{"compound": "ordered Ge1.5Si1.5N4", "space_group": "Pm, monoclinic", "system": "V_Ge× center (site 3 of 3), 28 atoms per supercell", "method": "PBEsol", "remark": "doubtful", "maximum local spin moment [μB]": 0.648}
{"compound": "SrPbLa4O8", "space_group": "Amm2, orthorhombic", "method": "HSE06@PBE", "calculated band gap Eg [eV]": 4.34}